{"formula": "4H-silicon carbide", "xc": "GGA-PBE", "unit-cell parameter a [Å]": 3.094, "c lattice constant [Å]": 10.13, "theoretical density [g cm⁻³]": 3.171, "average nearest-neighbor distance ⟨d_NN⟩ [Å]": 1.894, "distance from carbon to the closest atom in its first coordination shell [Å]": 1.893, "distance from C to its farthest first-shell neighbor [Å]": 1.905, "experiment": "a = 3.081, c = 10.085 Å (4H), density 3.22 g/cm³ (4H, 298 K, from lattice parameters)"}
{"formula": "MgY2NiCu", "sg": "Cmmm, orthorhombic", "xc": "GGA-PBEsol", "E_form [eV per atom]": -0.32}
{"formula": "AuGaSn2O6", "sg": "R3, rhombohedral", "xc": "GGA-PBEsol", "theoretical density [g cm⁻³]": 8.327, "average nearest-neighbor distance ⟨d_NN⟩ [Å]": 2.051, "unit-cell parameter a [Å]": 5.437, "c lattice constant [Å]": 14.02, "average distance from the Au site to its 3 nearest neighbors [Å]": 2.228}
{"formula": "CsLuS2", "sg": "R-3m, rhombohedral", "xc": "GGA-PBEsol", "hole conductivity effective mass (directional harmonic mean) [m_0]": 0.486}